Cd$_2$SnGeAs$_4$ in I$\bar{4}$2m; PET-MAD-S 1.6 (machine-learned potential); lowest optical phonon at the zone centre (negative if imaginary): 53.83 cm⁻¹; mean lattice thermal conductivity at 300 K: 8.539 W/(m K); lattice thermal conductivity across the c axis at 300 K: 9.062 W/(m K); lattice thermal conductivity along the c axis at 300 K: 7.493 W/(m K); mean lattice thermal conductivity at 300 K with a single isotope of each element: 8.698 W/(m K)